MnGa2Se4 (space group I-4), +1% uniaxial strain along [001] / DFT-LDA / total magnetic moment per atom 0.71 μB/atom